DFT results

We ran r²SCAN on TiPtGa in P6_3/mmc and found that its formation energy from the elements is -0.89 eV atom⁻¹.
When VAu in P4/mmm is calculated with r²SCAN, the density is 12.88 g/cc, the cohesive energy Ec is 4.16 eV atom⁻¹ and the Fermi-level density of states is 0.86 per eV per atom.
When Ru2Ag3As5 in C2/m is calculated with r²SCAN+rVV10, the formation energy from the elements is -0.12 eV atom⁻¹.
We ran r²SCAN+rVV10 on CdAlGeAs3 in I-4 and found that its density is 5.01 g/cc, its formation energy with respect to competing phases is 14 meV/atom and its cohesive energy Ec is 3.33 eV atom⁻¹.
When the (10-13) surface plane of Ca7Ni13 in P-6m2 is calculated with r²SCAN, the E_surf is 1.19 J m-2.
We ran r²SCAN on TmFePd6 in P4/mmm and found that its formation energy from the elements is -0.55 eV atom⁻¹.
We ran r²SCAN on tantalum(IV) carbide (TaC) in P6_3/mmc (no spin) and found that its formation energy from the elements is -0.64 eV atom⁻¹. When TaC (cubic face-centered, Fm-3m) is measured, the formation enthalpy is -34 kcal/mol, or -0.737 eV/atom.
When Ba2BiCoO5 in Pma2 is calculated with r²SCAN+U, the density is 6.91 g/cc and the formation energy with respect to competing phases is 47 meV/atom.